Relaxed structures from a DFT study of the aqueous cleavage of the Si-Si bond of SiHF-Si on an edge of a ten-atom cage cut from silicon and capped with H, as on a (100) face (a cluster model of silicon) by OH⁻ with N(CH3)4⁺; 3 further explicit waters, its parts already together

They can include metastable forms and fragments. Learned potentials proposed many of the starting structures.

The reactants' complex (4 C, 1 F, 34 H, 1 N, 4 O and 10 Si atoms, singlet), relaxed in B3LYP-D4 in a continuum of water:
54
pbc="F F F"
F -0.805 -2.323 2.01
Si -0.227 -1.349 0.806
Si -0.934 -2.209 -1.256
Si -0.025 -0.851 -2.944
Si 2.318 -0.857 -2.812
Si 3.09 -3.063 -3.042
Si 2.223 -4.396 -1.314
Si -0.119 -4.4 -1.465
Si 2.874 -3.536 0.773
Si 2.111 -1.326 0.993
Si 3.062 -0.053 -0.737
O -3.804 0.144 1.75
C 0.763 2.854 1.628
N -0.166 3.476 0.629
C -1.573 3.399 1.141
C 0.214 4.911 0.42
C -0.069 2.741 -0.674
O -2.073 0.682 3.638
O -3.443 0.813 -0.75
O -3.798 -2.473 1.788
H -0.813 -0.015 1.067
H -2.421 -2.199 -1.328
H -0.442 -1.386 -4.27
H -0.551 0.535 -2.821
H 2.881 -0.011 -3.904
H 4.578 -3.078 -2.997
H 2.664 -3.617 -4.358
H 2.732 -5.791 -1.454
H -0.7 -5.252 -0.391
H -0.538 -4.965 -2.778
H 2.311 -4.38 1.862
H 4.359 -3.563 0.89
H 2.494 -0.767 2.321
H 2.746 1.388 -0.571
H 4.542 -0.212 -0.662
H -1.302 1.053 3.186
H 1.784 2.9 1.231
H 0.462 1.812 1.781
H 0.688 3.414 2.567
H -1.838 2.345 1.274
H -1.624 3.931 2.098
H -2.236 3.868 0.405
H -0.47 5.348 -0.317
H 1.246 4.946 0.053
H 0.13 5.436 1.379
H -0.783 3.183 -1.378
H -0.31 1.688 -0.497
H 0.955 2.834 -1.053
H -2.739 0.49 2.894
H -4.666 0.481 2.032
H -2.496 0.986 -0.847
H -3.567 0.566 0.229
H -2.878 -2.694 1.996
H -3.816 -1.456 1.779

The products' complex (4 C, 1 F, 34 H, 1 N, 4 O and 10 Si atoms, singlet), relaxed in B3LYP-D4 in a continuum of water:
54
pbc="F F F"
F 1.128 -0.59 3.156
Si 1.918 0.585 2.302
Si 0.284 1.501 0.871
Si -1.813 1.702 1.896
Si -3.425 2.373 0.33
Si -2.79 4.448 -0.565
Si -0.693 4.261 -1.604
Si 0.904 3.572 -0.027
Si -0.883 2.755 -3.399
Si -1.794 0.658 -2.843
Si -3.658 0.821 -1.419
O 3.815 -2.626 1.879
C -1.148 -2.205 0.892
N -0.295 -3.152 0.102
C 0.892 -2.422 -0.451
C -1.1 -3.72 -1.028
C 0.176 -4.261 0.993
O 5.664 0.577 2.207
O 3.154 -0.038 1.519
O 3.298 0.078 -1.15
H 2.305 1.554 3.37
H 0.109 0.589 -0.29
H -2.213 0.406 2.511
H -1.744 2.716 2.986
H -4.755 2.51 0.997
H -3.803 4.904 -1.559
H -2.73 5.466 0.521
H -0.305 5.589 -2.167
H 0.989 4.593 1.054
H 2.244 3.483 -0.671
H -1.786 3.379 -4.409
H 0.443 2.559 -4.049
H -2.236 -0.002 -4.106
H -3.983 -0.526 -0.871
H -4.816 1.254 -2.252
H 3.019 -3.143 1.689
H -0.546 -1.793 1.709
H -2.007 -2.758 1.288
H -1.486 -1.405 0.224
H 0.534 -1.625 -1.111
H 1.459 -1.995 0.382
H 1.51 -3.135 -1.009
H -1.96 -4.255 -0.608
H -0.463 -4.406 -1.599
H -1.438 -2.892 -1.662
H 0.767 -3.824 1.807
H 0.791 -4.947 0.4
H -0.702 -4.782 1.395
H 6.045 -0.251 2.533
H 4.725 0.344 1.962
H 3.215 0.026 -0.157
H 2.399 -0.065 -1.48
H -0.753 -0.205 -2.235
H 3.536 -1.68 1.746

An intermediate (4 C, 1 F, 34 H, 1 N, 4 O and 10 Si atoms, singlet), relaxed in B3LYP-D4 in a continuum of water:
54
pbc="F F F"
F -0.349 -0.631 -0.058
Si -0.3 1.16 0.588
Si -1.924 1.635 -1.065
Si -1.738 0.083 -2.814
Si 0.454 0.093 -3.659
Si 0.824 2.22 -4.584
Si 0.626 3.854 -2.91
Si -1.537 3.758 -1.992
Si 2.238 3.426 -1.255
Si 1.877 1.306 -0.309
Si 2.112 -0.265 -2.033
O -2.655 -1.692 0.724
C 0.03 -2.571 2.926
N 1.155 -3.203 2.162
C 2.277 -2.218 2.024
C 0.673 -3.6 0.797
C 1.64 -4.416 2.895
O -2.819 2.799 2.536
O -0.348 2.757 1.425
O -3.727 0.116 2.616
H -0.589 0.531 1.899
H -3.322 1.621 -0.537
H -2.132 -1.287 -2.386
H -2.64 0.447 -3.947
H 0.582 -0.926 -4.744
H 2.183 2.29 -5.194
H -0.163 2.487 -5.67
H 0.862 5.204 -3.504
H -2.529 4.081 -3.058
H -1.659 4.818 -0.948
H 3.596 3.522 -1.864
H 2.152 4.488 -0.21
H 2.938 1.08 0.721
H 3.431 -0.105 -2.717
H 2.065 -1.663 -1.527
H -3.218 -1.714 -0.064
H 0.399 -2.296 3.921
H -0.786 -3.298 3.007
H -0.303 -1.682 2.381
H 3.086 -2.688 1.454
H 1.901 -1.336 1.495
H 2.624 -1.943 3.027
H 0.334 -2.698 0.279
H -0.152 -4.313 0.916
H 1.507 -4.067 0.259
H 0.809 -5.125 2.983
H 2.464 -4.861 2.325
H 1.986 -4.107 3.889
H -3.388 3.287 1.923
H -1.91 2.857 2.138
H -3.358 1.02 2.512
H -0.184 3.559 0.907
H -3.31 -0.436 1.919
H -1.785 -1.358 0.401

An intermediate (4 C, 1 F, 34 H, 1 N, 4 O and 10 Si atoms, singlet), relaxed in B3LYP-D4 in a continuum of water:
54
pbc="F F F"
F -2.134 0.815 2.372
Si -1.96 1.734 1.03
Si -3.112 0.692 -0.724
Si -2.627 1.809 -2.742
Si -1.182 0.687 -4.213
Si -1.888 -1.546 -4.349
Si -1.461 -2.591 -2.293
Si -2.932 -1.657 -0.721
Si 0.789 -2.278 -1.701
Si 1.16 -0.004 -1.239
Si 1.036 0.797 -3.448
O 0.51 4.068 -0.944
C -0.076 -1.921 2.283
N 1.063 -1.488 3.157
C 2.307 -1.366 2.329
C 0.744 -0.158 3.772
C 1.278 -2.501 4.239
O -0.358 1.958 0.752
O 3.153 3.381 -0.591
O 2.173 2.672 1.976
H -2.514 3.055 1.408
H -4.543 0.992 -0.409
H -3.93 2.047 -3.428
H -2.073 3.152 -2.4
H -1.353 1.336 -5.549
H -3.338 -1.623 -4.694
H -1.143 -2.245 -5.435
H -1.826 -4.038 -2.399
H -2.6 -2.105 0.66
H -4.305 -2.166 -1.012
H 1.592 -2.902 -2.804
H 1.037 -3.153 -0.514
H 2.673 -0.029 -1.088
H 1.42 2.241 -3.54
H 1.868 0.118 -4.494
H 0.136 3.383 -0.351
H -0.193 -1.189 1.477
H 0.161 -2.906 1.864
H -0.986 -1.97 2.892
H 3.131 -1.06 2.983
H 2.518 -2.34 1.872
H 2.134 -0.611 1.554
H 0.573 0.563 2.966
H 1.593 0.151 4.391
H -0.159 -0.266 4.384
H 0.357 -2.583 4.828
H 1.52 -3.463 3.772
H 2.108 -2.164 4.871
H 1.266 2.429 1.707
H 0.111 1.255 0.157
H 2.233 3.627 -0.852
H 0.104 3.891 -1.807
H 3.342 2.566 -1.082
H 2.606 2.905 1.126
